formula & case & functional & remark & result \\
\hline
O vacancy near the amorphous Al$_{2}$O$_{3}$/β-Ga$_{2}$O$_{3}$(-201) interface & 4.4 Å from interface 2 in a-Al$_{2}$O$_{3}$, coordinated by 3 Al & HISS & one site in one model; a nearby site is lower; a lower state of another sort isn't counted; a lower structure may be missing; the same calculation in HSE06 missed its lab check & Hubbard U of the defect level, U_eff, with q = +1 as the middle charge state 0.62 eV \\
amorphous Al$_{2}$O$_{3}$ sandwiched between W(110) electrodes with 6.2 additional O atoms/nm² & W atom (bonded to 1 O at 2.06 Å and 10 W at 2.69 to 3.25 Å; bonded to the added O; 4.4 Å into the electrode from the electrode's outer plane) at interstitial O (3.3 Å into the electrode from the electrode's outer plane) in a stack & PBEsol ΔSCF on r²SCAN geometries & atoms' shifts narrowly missed their lab check; one small model of the interface; the stack has a lower, rebuilt form & W 4f7/2 core-level binding energy referenced to E$_{F}$ and calibrated against one experimental peak 31.34 eV; W 4f BE shift vs. the mean BE inside the defect-free electrode 0.18 eV; ΔE$_{init}$(W 4f) relative to the mean binding energy inside the electrode of the defect-free cell 0.28 eV; final-state contribution to the W 4f core-level shift relative to the mean line inside the electrode without the defect -0.10 eV \\
Ru(0001), with a quarter layer of O in hcp hollows (2×2) & F atom (bonded to H, and to Ru of the surface; donating an H bond to O) of intact adsorbed HF, coverage 0.99 per nm² & PBEsol ΔSCF on r²SCAN+rVV10 geometries & not checked against measurements & F 1s core-level shift (CLS) from F bound to H in gas-phase HF after conversion to the vacuum scale by adding the adsorbate-free surface's work function -2.75 eV \\
gas-phase reaction MoF6 + cyclo[NHSiH2NHSiH2] → Mo(cyclo[NSiH2NHSiH2])F5 + HF & second reactant: a molecular model of a silazane ring of two Si; surface modeled: silicon nitride & ωB97X-D3(BJ) & - & first reactant's reacting Mo–F bond length 1.82 Å; Mayer bond index for the Mo-F bond that reacts in the first reactant 0.97; atomic charge of Mo in the first reactant from Hirshfeld population analysis 1.15 e \\
gas-phase protolysis CuCl + CH3CH(CH3)OH → Cu(CH3CH(CH3)O) + HCl & - & collision-limit rate theory on ωB97M-V//ωB97X-D3(BJ) & this method missed its lab check on rates; no saddle was found, and the real rate may be far lower; the pair may be trapped as a complex & base-10 logarithm of an upper bound on the probability of reaction per collision (100 °C, high-pressure limit) -17.8; base-10 logarithm of an upper bound on the probability of reaction per collision (200 °C, high-pressure limit) -14.3; base-10 logarithm of an upper bound on the probability of reaction per collision (300 °C, high-pressure limit) -11.9; base-10 logarithm of an upper bound on the probability of reaction per collision (400 °C, high-pressure limit) -10.3 \\
gas-phase reaction SiCl3(CH2CH2CH3) + SiF(OSiH3)3 → SiFCl2(CH2CH2CH3) + SiCl(OSiH3)3 & second reactant: a molecular model of a fluoride; surface modeled: silica & ωB97M-V//ωB97X-D3(BJ) & not checked against measurements & enthalpy change from reactants to products at 298 K 2.6 kJ mol⁻¹; Δ$_{r}$G(100 °C, 1 bar) -6.4 kJ mol⁻¹; Δ$_{r}$G(200 °C, 1 bar) -8.3 kJ mol⁻¹; Δ$_{r}$G(300 °C, 1 bar) -10.1 kJ mol⁻¹; Δ$_{r}$G(400 °C, 1 bar) -11.8 kJ mol⁻¹ \\
amorphous InGaZnO_x (In/Ga/Zn molar ratio 2/3/1) & O atom (neighbours Ga at 1.83 Å (which has 4 O), Zn at 1.96 Å (3 O), In at 2.08 Å (6 O); 3.22 Å from the defect) at an O vacancy (charge +1; the missing O was bonded to 1 In, 1 Ga and 2 Zn; nearest metals Zn at 1.9 Å, Zn at 1.9 Å, Ga at 2.0 Å, In at 2.4 Å and In at 3.3 Å) & HSE06 on r²SCAN geometries & not checked against measurements; a learned potential made the glass; the structure isn't a minimum in HSE06; this form is never the stable one in HSE06 & contact hyperfine parameter for O-17 -57.0 MHz; principal value of A(¹⁷O) with the smallest magnitude -48.3 MHz; intermediate-magnitude principal value of the ¹⁷O hyperfine tensor -48.4 MHz; largest-magnitude ¹⁷O A-tensor principal component -74.2 MHz \\
gas-phase reaction Ru(C2H5)Cp(CO)2 + B(OH)(OSiH3)2 → Ru(OB(OSiH3)2)Cp(CO)2 + C2H6 & second reactant: a molecular model of boron's hydroxyl; surface modeled: silica & transition-state theory with Eckart tunneling on r²SCAN-D4//ωB97X-D3(BJ) & not checked against measurements & log₁₀[k$_{∞}$(100 °C)/(cm³ molec⁻¹ s⁻¹)] -36.6; log₁₀[k$_{∞}$(200 °C)/(cm³ molec⁻¹ s⁻¹)] -32.3; log₁₀[k$_{∞}$(300 °C)/(cm³ molec⁻¹ s⁻¹)] -29.4; log₁₀[k$_{∞}$(400 °C)/(cm³ molec⁻¹ s⁻¹)] -27.4 \\